| crystal | space group | case | theory | remark | result |
|---|---|---|---|---|---|
| interstitial F in amorphous In-Ga-Zn oxide (In:Ga:Zn = 3:2:1) | - | at a site where it rests at charge -1 as a fluoride ion, with F bonded to Zn at 2.00 Å, In at 2.26 Å, Zn at 2.40 Å, Fermi level at the conduction band minimum, against ½F2 | HSE06 (relaxed in HSE06) | a learned potential made the glass; not checked against measurements; one site in one model | energy of formation for charge state -1 -3.08 eV |
| CO on a β-Si3N4(0001) substrate with NH2 and NH areal densities of 6.0 and 6.0 nm⁻², respectively | - | coverage 0.67 per nm², reacted: CH2NO (with NH2 from the surface, on Si) | rev-vdW-DF2//r²SCAN+rVV10 | not checked against measurements; other products may be lower | reactive adsorption energy relative to the gas-phase molecule (negative = exothermic) -0.26 eV |
| am-InGaZnO4 | - | Zn atom (bonded to 5 O at 2.04 to 2.20 Å), defect-free, melt-quenched sample 5 | LAK on r²SCAN geometries | such values missed their lab check; a learned potential made the glass | electric quadrupole interaction constant C_Q(⁶⁷Zn) 11.4 MHz |
| cleavage of free InF(NH2)2⁺ into In(NH2)2 and F with the charge retained on the F fragment | - | - | ωB97M-V//ωB97X-D3(BJ) | not checked against measurements | 0 K dissociation energy 13.29 eV |
| hydrogenated silicon nitride glass (SiN:H, H atomic fraction 20%) represented by Si44N62H26 | - | one triplet O2 molecule, at the bottleneck found in one amorphous cell, encircled by 9 Si and 9 N atoms, centered 1.79 Å from the closest unperturbed network atom, O and H making the closest contact at 1.99 Å | r²SCAN on r²SCAN+rVV10 geometries | not checked against measurements; the glass is a bond-switching model; the search can miss sites where the gas takes an electron or reacts; for the intact gas, which may also react with the glass | E_TS − E_gas for permeation (TS: highest point of the easiest path through the glass, gas: free-gas reference state) 0.99 eV; diffusion activation energy E_D (maximum along the most favourable pathway through the glass, measured from the most stable site) 1.12 eV |
| TMS-functionalized α-cristobalite SiO2(101) with 2.4 O-TMS and 2.4 OH per nm² | - | surface C atom (bonded to 3 H, and to O of the adsorbate; 1.3 Å below the adsorbate-free surface's top heavy atom) beside reacted O2 (turned into CH3O2 (with CH3 from the slab, on Si)), adsorption density 0.61 nm⁻² | r²SCAN+rVV10 | one of several forms of this termination; other products may be lower | bond distance R(C–H) 1.09 Å; carbon–oxygen bond distance to the adsorbate 1.42 Å |
| zinc-blende GaSb | F-43m | La on Ga's site, with the pure elements as reservoirs | HSE06 | an unsure finite-size correction; a hybrid suits this metal reservoir poorly; not checked against measurements | formation energy with the Fermi level at midgap 0.03 eV; equilibrium charge state for a mid-gap Fermi level 0.00 e; formation energy at the VBM for charge state 0 0.03 eV |
| one lead atom on free-standing graphene with a six-atom hole (one ring) whose 6 rim atoms are replaced by nitrogen | - | - | rev-vdW-DF2 on r²SCAN+rVV10 geometries | the same calculation in r2SCAN+rVV10 missed its lab check | E_sheet + E_free atom − E_sheet+atom at the most stable site 4.85 eV; most favourable site energy, adatom on the perfect sheet taken as zero -4.38 eV |
| amorphous phase of In-Ga-Zn-O with 4:2:3 cation stoichiometry | - | In atom (bonded to 5 O; to 6 O without the defect; 2.56 Å from the defect) at an O vacancy (charge +2; the missing O was bonded to 2 In, 1 Ga and 1 Zn; nearest metals Zn at 1.8 Å, Ga at 2.5 Å, In at 2.6 Å, In at 2.7 Å and Zn at 3.5 Å) | LAK on r²SCAN geometries | such values missed their lab check, which had only other elements; a learned potential made the glass; the structure isn't a minimum in HSE06 | C_Q (e²qQ/h) of ¹¹⁵In -202 MHz |
| amorphous ZrO2 | - | reaction Zr-O + NH3 → Zr-NH2 + H-O of one molecule with one Zr-O bond, at one 2.18 Å bond picked for a low product, with the attacked Zr bonded to 6 O, and the leaving O to 4 Zr at angles of 100°, 103° and 106° to the bond | r²SCAN on r²SCAN+rVV10 geometries | the same calculation in r2SCAN+rVV10 missed its lab check on reaction energies; a learned potential made the glass; other bonds change too; the search is unsure in glasses with a metal; the attacked bond doesn't fully break | reaction energy relative to the gas-phase molecule and the pristine glass (negative = exothermic) 0.17 eV |
| an O vacancy near the interface of amorphous HfO2 on amorphous In2O3 | - | 0.5 Å into the amorphous In2O3 from interface 2, total charge +1, reaction: H in the O vacancy → the vacancy + H on a nearby anion | HISS + transition-state theory with a kT/h prefactor | one path at one site in one model; an end point may not be fully relaxed; may include a change elsewhere in the stack; not checked against measurements | log10 of the ZPE-corrected forward rate constant in s⁻¹ at 125 °C -1.3; log10 of the ZPE-corrected forward rate constant in s⁻¹ at 400 °C 4.7 |
| NO⁻ formation from gaseous Co(CO)2(NO)(OH2) by electron-induced ion-pair dissociation, leaving Co(CO)2(OH2)⁺ | - | - | ωB97M-V//ωB97X-D3(BJ) | not checked against measurements; spin-contaminated | 0 K thermochemical limit for the reaction 7.40 eV |